First-principles data

* trigonal BaOs2O6 (P-31m, no. 162): SevenNet-l3i5 (machine-learned potential) (remark: without LO-TO splitting) highest-frequency Γ mode without LO–TO splitting 659 cm⁻¹